Simulation summary

We ran r²SCAN+rVV10 on Ca4BiAsN [Cmcm] and found that its distance between the nearest calcium and nitrogen atoms is 2.36 Å, its distance between the nearest calcium and arsenic atoms is 3.11 Å and its distance between the nearest calcium and bismuth atoms is 3.13 Å. We ran r²SCAN on Zr3Cu4Zn4 [Immm] and found that its distance between the nearest copper and zinc atoms is 2.47 Å and its distance between the nearest zirconium and copper atoms is 2.87 Å. We ran r²SCAN on MnSn3 [Cmce] and found that its distance between the nearest manganese and tin atoms is 2.79 Å. When Y8GaSn2 [C2/m] is calculated with r²SCAN, the distance between the nearest yttrium and gallium atoms is 2.98 Å and the distance between the nearest yttrium and tin atoms is 3.13 Å. When Sc3Mg8 [R-3m] is calculated with r²SCAN, the Mg–Mg nearest-neighbor distance is 3.00 Å and the distance between the nearest scandium and magnesium atoms is 3.04 Å. When La3B4 [Immm] is calculated with r²SCAN, the B–B nearest-neighbor distance is 1.64 Å and the distance between the nearest lanthanum and boron atoms is 2.77 Å. We ran r²SCAN on TbMn2Ge2 [I4/mmm] and found that its distance between the nearest manganese and germanium atoms is 2.51 Å and its distance between the nearest terbium and germanium atoms is 3.15 Å. When CsThS3 [C2/m] is calculated with r²SCAN+rVV10, the S–S nearest-neighbor distance is 2.08 Å, the distance between the nearest thorium and sulfur atoms is 2.75 Å and the distance between the nearest cesium and sulfur atoms is 3.38 Å. We ran r²SCAN on Co3Zn2Ge [C2/m] and found that its distance between the nearest cobalt and germanium atoms is 2.44 Å and its distance between the nearest cobalt and zinc atoms is 2.44 Å. We ran r²SCAN on Ni8PtSi4B2 [I-42m] and found that its B–B nearest-neighbor distance is 2.09 Å, its distance between the nearest nickel and boron atoms is 2.14 Å, its distance between the nearest nickel and silicon atoms is 2.28 Å and its distance between the nearest platinum and silicon atoms is 2.35 Å. When SrMnCuAs2 [I-4m2] is calculated with r²SCAN, the distance between the nearest copper and arsenic atoms is 2.49 Å, the distance between the nearest manganese and arsenic atoms is 2.49 Å and the distance between the nearest strontium and arsenic atoms is 3.33 Å. We ran r²SCAN on NiFeCr4S8 [F-43m] and found that its distance between the nearest nickel and sulfur atoms is 2.26 Å, its distance between the nearest iron and sulfur atoms is 2.27 Å and its distance between the nearest chromium and sulfur atoms is 2.39 Å. We ran r²SCAN+rVV10 on Ag3Cl4F [Cc] and found that its distance between the nearest silver and fluorine atoms is 2.19 Å and its distance between the nearest silver and chlorine atoms is 2.40 Å. We ran r²SCAN on Cu3Ag [C2/m] and found that its Cu–Cu nearest-neighbor distance is 2.54 Å and its distance between the nearest copper and silver atoms is 2.64 Å. We ran r²SCAN on HoPd2Si [Pnma] and found that its distance between the nearest palladium and silicon atoms is 2.47 Å and its distance between the nearest holmium and palladium atoms is 2.95 Å. We ran r²SCAN on Pd9PtAu2 [P4/mmm] and found that its Pd–Pd nearest-neighbor distance is 2.76 Å, its distance between the nearest palladium and platinum atoms is 2.76 Å and its distance between the nearest palladium and gold atoms is 2.79 Å. When MoPd9Ag2 [P4/mmm] is calculated with r²SCAN, the distance between the nearest molybdenum and palladium atoms is 2.71 Å, the Pd–Pd nearest-neighbor distance is 2.71 Å and the distance between the nearest palladium and silver atoms is 2.78 Å. We ran r²SCAN on Y3PtAl3Si2 [P-62m] and found that its distance between the nearest platinum and aluminum atoms is 2.66 Å, its distance between the nearest aluminum and silicon atoms is 2.70 Å and its distance between the nearest yttrium and platinum atoms is 2.88 Å. When Y6Pd5Pt [Cmmm] is calculated with r²SCAN, the distance between the nearest yttrium and palladium atoms is 3.00 Å and the distance between the nearest yttrium and platinum atoms is 3.01 Å. When YTiSb [I4/mmm] is calculated with r²SCAN, the distance between the nearest titanium and antimony atoms is 2.94 Å and the distance between the nearest yttrium and antimony atoms is 3.09 Å. We ran r²SCAN on W2Ru5ZnB2 [P4/mbm] and found that its distance between the nearest ruthenium and boron atoms is 2.12 Å, its distance between the nearest ruthenium and zinc atoms is 2.55 Å and its distance between the nearest tungsten and boron atoms is 2.55 Å. When AgW2O2Br6 [Cm] is calculated with r²SCAN+U+rVV10, the distance between the nearest tungsten and oxygen atoms is 1.89 Å, the distance between the nearest tungsten and bromine atoms is 2.48 Å and the distance between the nearest silver and bromine atoms is 2.70 Å. When CaPd6Al12 [R-3m] is calculated with r²SCAN, the distance between the nearest palladium and aluminum atoms is 2.49 Å and the distance between the nearest calcium and aluminum atoms is 3.23 Å. When CsAcTiS4 [P2_1/m] is calculated with r²SCAN+rVV10, the distance between the nearest titanium and sulfur atoms is 2.24 Å, the distance between the nearest actinium and sulfur atoms is 3.00 Å and the distance between the nearest cesium and sulfur atoms is 3.55 Å.